First-principles data

Crystal	Symmetry	System	Method	Result
YScAu2Ga2	No. 12	-	hybrid DFT (HSE06)	density of states N(E) averaged over approximately E_F ± 0.4 eV 0.316 states/eV per atom
TiNi2	No. 227	-	hybrid DFT (HSE06)	density of states N(E) averaged over approximately E_F ± 0.4 eV 0.776 states/eV per atom
SrAuSb	No. 38	-	r²SCAN+SOC	density of states N(E) averaged over approximately E_F ± 0.4 eV 0.217 states/eV per atom
Ag3SF2	C2/m	-	optB88-vdW	density of states N(E) averaged over approximately E_F ± 0.4 eV 0.324 states/eV per atom
ZrTi2Co6Ge3	Immm	-	DFT (PBEsol)	density of states N(E) averaged over approximately E_F ± 0.4 eV 0.544 states/eV per atom; electron spin polarization in an energy window around E_F -7.71 %; G_VRH 80.73 GPa; VRH Young's modulus 213.5 GPa; highest Γ-point phonon frequency of the simulation cell 283.6 cm-1; highest spin moment of any atom 1.018 μB
LuScHfC2	No. 44	-	DFT (PBEsol)	density of states N(E) averaged over approximately E_F ± 0.4 eV 0.449 states/eV per atom; highest Γ-point phonon frequency of the simulation cell 617.3 cm-1; mixing energy relative to Sc2HfC2 and Lu2HfC2 in the Immm structure 9.733 meV per atom
Hf4NbMoC6	C2/m	-	DFT (r2SCAN)	density of states N(E) averaged over approximately E_F ± 0.4 eV 0.247 states/eV per atom
L10 AgPd	P4/mmm	1 + 1 superlattice	AM05	density of states N(E) averaged over approximately E_F ± 0.4 eV 0.579 states/eV per atom; direction-averaged Drude plasma frequency 6.872 eV; basal-plane Drude plasma energy ħω_p 7.064 eV; intraband plasma energy for polarisation parallel to the c axis 6.471 eV; orientationally averaged ρλ figure of merit 9.265 10⁻¹⁶ Ω m²; ρ_0λ within the basal plane 8.384 10⁻¹⁶ Ω m²
ordered Mg0.5Zn0.5Hf0.25Zr1.75	No. 107	-	HSEsol	density of states N(E) averaged over approximately E_F ± 0.4 eV 0.612 states/eV per atom
SrZn2	No. 74	with the lattice vectors of SrAl2	r²SCAN+D3(BJ)	density of states N(E) averaged over approximately E_F ± 0.4 eV 0.612 states/eV per atom
Y6In3PN2	C2/m	-	DFT (LDA)	density of states N(E) averaged over approximately E_F ± 0.4 eV 0.511 states/eV per atom
La3YLu2Se3S3	No. 8	-	HSE12s	density of states N(E) averaged over approximately E_F ± 0.4 eV 0.351 states/eV per atom; mixing energy relative to LaYSeS and LaLuSeS in the R3m structure 0.799 meV per atom
ordered Zr0.5Ti0.5	No. 187	(1+1) SL	HSE12	density of states N(E) averaged over approximately E_F ± 0.4 eV 0.588 states/eV per atom
WInO4	No. 14	-2.4% uniaxial strain parallel to [100]	DFT (PBEsol)	density of states N(E) averaged over approximately E_F ± 0.4 eV 0.401 states/eV per atom; strain energy E_s 2.849 meV per atom; uniaxial tensile stress (negative in compression) -3.086 GPa
Ca2Ag3In	No. 8	-	GAM	density of states N(E) averaged over approximately E_F ± 0.4 eV 0.538 states/eV per atom
AgPt	P4/nmm	2 + 2 superlattice	DFT (PBEsol)	density of states N(E) averaged over approximately E_F ± 0.4 eV 0.799 states/eV per atom; direction-averaged Drude plasma frequency 6.058 eV; basal-plane Drude plasma energy ħω_p 6.775 eV; intraband plasma energy for polarisation parallel to the c axis 4.278 eV; orientationally averaged ρλ figure of merit 8.092 10⁻¹⁶ Ω m²; ρ_0λ within the basal plane 6.397 10⁻¹⁶ Ω m²